Computed values

compound, space group, functional, remark, mixing energy relative to HfTiNi4 and HfTiW4 in the F-43m structure [meV/atom]
HfTiNi2W2, "Imm2, orthorhombic", SCAN, doubtful: it includes the strain energy of another functional's geometry, 162.2